Calculated properties

non-crystalline Ga-Zn oxide of metal composition Ga:Zn = 1:5, Zn atom (bonded to 4 O; 2.42 Å from the defect) at interstitial H (charge -1; as a hydroxyl; nearest metals Zn at 2.4 Å, Ga at 2.4 Å, Zn at 2.5 Å, Zn at 2.7 Å and Zn at 2.7 Å) by LAK on r2SCAN geometries (remark: such values missed their lab check; a learned potential made the glass; metals trap two of the electrons, and in HSE06 such forms are almost never as stable as charge +1; includes a lasting rearrangement of the glass) => ⁶⁷Zn quadrupole coupling C_Q (eQV_zz/h) 12.0 MHz